First-principles data

InGa3O6 in R3
functional: LDA
theoretical band gap: 2.05 eV
lab value: (In0.25Ga0.75)2O3 (alloy): band gap 4.55 eV (PLD film)

ordered Sn0.5Ge0.5O2 in Pmn21, +3% uniaxial strain along [100]
functional: rigid-ion Morse (force field)
mean atomic volume: 10.8 A^3/atom

rock-salt ClLi
functional: PBE
theoretical smallest direct gap: 6.203 eV
lab value: band gap 9.5 eV (NaCl structure, approximate value)

ordered Sn0.2Si0.8C in R3m, -1% biaxial strain in the (10-10) plane
functional: LDA
remark: doubtful: the gap is so narrow that the bands may be inverted
hole eff. mass (directional harmonic avg.): 0.604 m_0